Simulation summary

| compound | space group | theory | result |
|---|---|---|---|
| Rh2MnTa | P4/mmm | LDA | density of electronic states g(E) within roughly 0.4 eV on either side of the Fermi level 0.942 states/eV per atom; spin polarisation near the Fermi level 21.75 %; maximum spin magnetic moment on a single atom 3.270 μ_B |
| MnRu | P4/mmm | r2SCAN+SOC | calculated bandgap 0.0 eV |